Simulation summary

We ran PET-OMat-S (machine-learned potential) on BeOsPb (#107) and found that its lowest ω_opt(Γ) (< 0 if imaginary) is 61.04 cm^-1. When InCu2Bi (Pmmn) is calculated with DFT (PBEsol) (remark: without LO-TO splitting), the highest Γ-point phonon frequency is 218 cm^-1. When Hf2N4TaZr (#10) (at the lattice parameters of ZrTi2TaN4) is calculated with r2SCAN meta-GGA, the density of states within about 0.2 eV of the Fermi energy is 0.307 states/eV per atom. We ran r2SCAN meta-GGA on Na3VS2Se2 (Cmm2) and found that its mass density is 1.714 g cm⁻³, its ⟨dNN⟩ is 2.423 angstrom, its cell length a is 9.493 angstrom, its b-axis lattice constant is 10.08 angstrom, its c lattice constant is 6.926 angstrom and its Na–neighbour distance averaged over the 4 closest atoms is 2.838 angstrom. When Cd2Hg3SSe4 (#160) is calculated with Stillinger-Weber (force field), the lowest ω_opt(Γ) (< 0 if imaginary) is 30.85 cm^-1. We ran r2SCAN meta-GGA on Au2Cl2CsF4Rb (#8) and found that its Cs–neighbour distance averaged over the 9 closest atoms is 3.292 angstrom and its Rb–neighbour distance averaged over the 9 closest atoms is 3.166 angstrom. We ran M06-SX on BeS4Zn3 (#215) and found that its calculated band-gap energy is 4.19 eV. We ran DFT (PBEsol) on AlPS2Te2 (#1) and found that its Voigt–Reuss–Hill shear modulus is 10.89 GPa, its Young's modulus E in the Hill approximation is 27.58 GPa, its highest zone-center phonon frequency of the computed cell is 491.3 cm^-1, its Hill-averaged Poisson ratio is 0.267, its longitudinal wave velocity of the polycrystalline aggregate is 2.980 km/s and its polycrystalline transverse sound velocity is 1.681 km/s.